First-principles data

Within r²SCAN, TiWN2 (P3m1, trigonal) is found to have a V/N of 12 A^3/atom.